Calculated properties

formula  case  functional  remark  result
InGaZnO4 (amorphous, quench rate = 270 K/ps)  In atom (bonded to 6 O; 3.83 Å from the defect) at an O vacancy (charge 0; the missing O was bonded to 1 In and 2 Ga; nearest metals Ga at 1.7 Å, In at 2.0 Å, Ga at 2.1 Å, Ga at 3.0 Å and Zn at 3.3 Å)  LAK on r2SCAN geometries  such values missed their lab check, which had only other elements; a learned potential made the glass  quadrupole coupling C_Q of ¹¹⁵In -228 MHz
amorphous In-Ga-Zn oxide (In:Ga:Zn = 3:1:2)  In atom (bonded to 6 O; 3.29 Å from the defect) at interstitial H (charge -1; as H on metal; nearest metals Zn at 1.6 Å, Zn at 1.7 Å, Ga at 3.1 Å, In at 3.3 Å and In at 3.3 Å)  LAK on r2SCAN geometries  such values missed their lab check, which had only other elements; a learned potential made the glass; usually not the lowest form at this charge  quadrupole coupling C_Q of ¹¹⁵In -201 MHz
amorphous In-Ga-Zn-O (In:Ga:Zn = 2:2:1)  In atom (with a share of the trapped electrons; neighbours O at 2.15, 2.19, 2.20 and 2.20 Å; nearest metal Ga at 2.57 Å; 2.91 Å from the defect) at interstitial H (charge -1; as a hydroxyl; nearest metals Ga at 2.3 Å, In at 2.7 Å, Ga at 2.9 Å, In at 2.9 Å and Ga at 2.9 Å)  LAK on r2SCAN geometries  such values missed their lab check, which had only other elements; a learned potential made the glass; metals trap two of the electrons, and in HSE06 such forms are almost never as stable as charge +1  quadrupole coupling C_Q of ¹¹⁵In 243 MHz; field-gradient asymmetry η 0.84
a-In2O3  In atom (bonded to 6 O at 2.14 to 2.41 Å), sample 4, generated by quenching, no defect introduced  HSE06 on r2SCAN geometries  such values missed their lab check, which had only other elements; a learned potential made the glass  quadrupole coupling C_Q of ¹¹⁵In -162 MHz
amorphous In-Ga-Zn-O (In:Ga:Zn = 5:1:6)  In atom (bonded to 5 O; 3.29 Å from the defect) at interstitial H (charge +1; as a hydroxyl; nearest metals Zn at 2.5 Å, Zn at 2.6 Å, In at 2.7 Å, In at 3.0 Å and Zn at 3.3 Å)  LAK on r2SCAN geometries  such values missed their lab check, which had only other elements; a learned potential made the glass  quadrupole coupling C_Q of ¹¹⁵In 201 MHz
amorphous In-Ga-Zn-O (In:Ga:Zn = 2:1:1)  In atom (bonded to 4 O at 2.06 to 2.24 Å), sample 2, generated by quenching, no defect introduced  HSE06 on r2SCAN geometries  such values missed their lab check, which had only other elements; a learned potential made the glass  quadrupole coupling C_Q of ¹¹⁵In 329 MHz
amorphous In-Ga-Zn-O (In:Ga:Zn = 5:1:3)  In atom (bonded to 6 O; 3.62 Å from the defect) at interstitial H (charge -1; as H on metal; nearest metals Zn at 1.7 Å, In at 1.8 Å, Zn at 2.6 Å, Zn at 3.1 Å and Ga at 3.2 Å)  r²SCAN  such values missed their lab check, which had only other elements; a learned potential made the glass; usually not the lowest form at this charge  quadrupole coupling C_Q of ¹¹⁵In 157 MHz; field-gradient asymmetry η 0.74
amorphous In-Ga-Zn oxide (In:Ga:Zn = 4:1:1)  In atom (neighbours O at 2.17, 2.21, 2.24, 2.25 and 2.26 Å; H at 1.85 Å; nearest metal Ga at 3.20 Å; 1.85 Å from the defect) at an O vacancy holding one H (charge -1; as H on metal; the missing O was bonded to 4 In; nearest metals Ga at 1.7 Å, In at 1.7 Å, In at 1.8 Å, In at 3.2 Å and Zn at 3.6 Å)  r²SCAN  such values missed their lab check, which had only other elements; a learned potential made the glass; it may ionize in a larger cell; metals trap two of the electrons, and in HSE06 such forms are almost never as stable as charge +1  quadrupole coupling C_Q of ¹¹⁵In 168 MHz; field-gradient asymmetry η 0.72
amorphous In-Ga-Zn-O (In:Ga:Zn = 4:2:3)  In atom (bonded to 5 O at 2.04 to 2.17 Å), sample 6, generated by quenching, no defect introduced  LAK on r2SCAN geometries  such values missed their lab check, which had only other elements; a learned potential made the glass  quadrupole coupling C_Q of ¹¹⁵In -121 MHz
amorphous In-Ga-Zn-O (In:Ga:Zn = 3:2:1)  In atom (bonded to 4 O; to 5 O without the defect; 3.04 Å from the defect) at an O vacancy holding two H (charge 0; as two H on metals; the missing O was bonded to 2 In, 1 Ga and 1 Zn; nearest metals Zn at 1.9 Å, Ga at 2.1 Å, In at 2.5 Å, In at 3.1 Å and In at 3.6 Å)  LAK on r2SCAN geometries  such values missed their lab check, which had only other elements; a learned potential made the glass; the sign means little, as η is near 1  quadrupole coupling C_Q of ¹¹⁵In -195 MHz
amorphous In-Ga-Zn-O (In:Ga:Zn = 10:1:1)  In atom (bonded to 5 O at 2.07 to 2.31 Å), sample 4, generated by quenching, no defect introduced  r²SCAN  such values missed their lab check, which had only other elements; a learned potential made the glass  quadrupole coupling C_Q of ¹¹⁵In -162 MHz; field-gradient asymmetry η 0.82
amorphous indium-gallium oxide (3:1 In:Ga)  In atom (bonded to 5 O; to 6 O without the defect; 2.59 Å from the defect) at an O vacancy holding one H (charge -1; as H on metal; the missing O was bonded to 3 In and 1 Ga; nearest metals Ga at 1.3 Å, In at 1.7 Å, In at 2.6 Å, In at 2.6 Å and In at 3.7 Å)  LAK on r2SCAN geometries  such values missed their lab check, which had only other elements; a learned potential made the glass; metals trap two of the electrons, and in HSE06 such forms are almost never as stable as charge +1  quadrupole coupling C_Q of ¹¹⁵In -149 MHz
amorphous indium-zinc oxide (1:1 In:Zn)  In atom (bonded to 5 O; to 4 O without the defect; 2.70 Å from the defect) at interstitial H (charge -1; as a hydroxyl; nearest metals Zn at 2.4 Å, Zn at 2.4 Å, Zn at 2.5 Å, In at 2.7 Å and In at 3.0 Å)  LAK on r2SCAN geometries  such values missed their lab check, which had only other elements; a learned potential made the glass; it may ionize in a larger cell; metals trap two of the electrons, and in HSE06 such forms are almost never as stable as charge +1  quadrupole coupling C_Q of ¹¹⁵In 146 MHz
amorphous In-Ga-Zn-O (In:Ga:Zn = 2:1:3)  In atom (bonded to 5 O; 3.78 Å from the defect) at an O vacancy (charge 0; the missing O was bonded to 2 In and 1 Zn; nearest metals Zn at 1.7 Å, In at 1.9 Å, In at 2.1 Å, In at 3.3 Å and Zn at 3.5 Å)  r²SCAN  such values missed their lab check, which had only other elements; a learned potential made the glass; it may ionize in a larger cell  quadrupole coupling C_Q of ¹¹⁵In -161 MHz; field-gradient asymmetry η 0.73